Simulation summary

With r²SCAN+rVV10, we obtain for Zr3Al3C5 (P63/mmc) (wavelength: 690, thickness: 10) a contrast of the reflectance between polarisations at 690 nm of 21 points.